Computed values

We ran WC on WGe₂ (space group Cmcm) and found that its calculated E_gap is 0.0 eV. When a (112̄0) slab of GaPbIO₆ (space group P312) (slab thickness = 5.2 Å) is calculated with HSEsol, the calculated E_gap is 3.8 eV. When a Ni-for-Ir substitution (NiIr) in Zr₅Ir₃ (space group P6₃/mcm) (on 1 of 12 sublattice sites) is calculated with DFT (PBEsol), the energy of substitution is 1.3 eV. We ran DFT (PBEsol) on a (112̄0) slab of KYO₂ (space group P6₃/mmc) (slab thickness = 5.1 Å) and found that its E_surf is 1.2 J m⁻². When HfCrP (space group P6̄2m) is calculated with MACE-MPA-0 (machine-learned potential), the enthalpy of formation is -0.9 eV per atom. When Au₃Sn₂ (space group Fdd2) is calculated with DFT (PBEsol), the enthalpy of formation is -0.1 eV per atom. When a (112̄0) slab of SrBeAsH (space group P3m1) (slab thickness = 7.9 Å) is calculated with hybrid DFT (HSE06), the E_surf is 0.8 J m⁻². When Sn3GeS4Se4 (space group Pm) is calculated with rVV10, the enthalpy of formation is -0.3 eV per atom. We ran DFT (PBEsol) on neutral Mg on the Zn site (MgZn) in Mg₂ZnN₂ (space group C2/m) (40-atom cell, μi = μi(pure element)) and found that its formation energy E_f is -0.8 eV. We ran r2SCAN+rVV10 on a two-dimensional crystal of SnSi₄C₃Ge₂ (space group Imm2) (thickness 1 layer) and found that its cleaving energy is 0.3 J m⁻². When the (110) surface of YZrZn2 (space group Fm-3m) (7.2 Å film) is calculated with DFT (r2SCAN), the ⟨dNN⟩ is 2.916 Å, the slab thickness d between the centres of the outermost atoms is 5.251 Å and the shortest interatomic distance is 2.889 Å. As measured, undoped AlP (zincblende, F-43m) has a band gap of 2.45 eV (298 K, indirect). We ran HISS on Br substituting for P in zinc-blende AlP (space group F-43m) (12.5% Br) and found that its calculated widest DOS gap near the Fermi level EF is 1.519 eV and its calculated ε(lowest unoccupied) − ε(highest occupied) is 1.519 eV. We ran DFT (PBEsol) on a neutral In vacancy (site 8 of 8) in In8P3As2Sb3 (space group Cm) (48-atom cell) (remark: doubtful) and found that its net spin magnetisation per cell is 0.179 μB and its largest atomic spin magnetic moment is 0.029 μB. When CrSn₂ (space group Fddd) is calculated with hybrid DFT (HSE06) (remark: not the ground state), the magnetic moment per atom is 1.2 μB/atom. We ran optB88-vdW on Pd₂Au₂AgCu₂ (space group C2/m) and found that its near-Fermi-level density of states (DOS, window half-width ≈ 0.2 eV) is 0.293 states/eV per atom. We ran DFT (r2SCAN) on Se substituting for P (site 3 of 3) in In7NP6 (space group Cm) (1 in 12) and found that its length of lattice vector a is 7.105 Å, its unit cell dimension b is 28.71 Å, its cell length c is 4.115 Å, its average distance from the dopant site to its 4 nearest neighbors is 2.735 Å and its change in average atomic volume is 1.647 %. When a K-for-Ba substitution (KBa) in BaRhIrSn₂ (space group I4̄m2) (on 1 of 5 sublattice sites) is calculated with DFT (r2SCAN), the near-Fermi-level density of states (DOS, window half-width ≈ 0.4 eV) is 0.364 states/eV per atom. When a neutral Ge vacancy defect (VGe) (site 11 of 14) in SnGe₇ (space group Pm) (Ge-rich environment, 32 atoms per supercell) is calculated with PET-MAD-S 1.6 (machine-learned potential), the formation energy E_f is 1.9 eV. When LaNiAl₄Ge₂ (space group R3̄m) is calculated with r2SCAN+rVV10, the enthalpy of formation is -0.6 eV per atom. When neutral interstitial Se (Seᵢ) in MgSc₅Se₆ (space group C2/m) (36-site supercell) is calculated with hybrid DFT (HSE06), the near-Fermi-level density of states (DOS, window half-width ≈ 0.4 eV) is 0.364 states/eV per atom. When YAuCuSi₂ (space group I4̄m2) is calculated with PET-OMAD-S (machine-learned potential), the V/N is 17 Å^3/atom. When CrZrTaC₃ (space group Imm2) is calculated with DFT (PBEsol), the length of lattice vector a is 3.141 Å, the unit cell dimension b is 4.472 Å and the cell length c is 9.240 Å. We ran DFT (r2SCAN) on a (100) slab of Ba₂Ag₃Se₂S₂ (space group I4/mmm) (slab thickness = 7.1 Å) and found that its work function is 4.8 eV. We ran r2SCAN-L on Sc substituting for V in wolframite-type InVO4 (space group P2/c) (1 in 4) and found that its net spin magnetisation per cell is 0.000 μB and its largest atomic spin magnetic moment is 0.478 μB.